Calculated properties

Hf at an Ru site in a-Ru70Ta30, sample mean, one value per site by DFT-r2SCAN (remark: not checked against measurements; a learned potential made the glass; only 2 sites gave a value; sites were chosen for an easy hop of the host's atom) -> migration barrier into a neighboring Ru vacancy 0.29 eV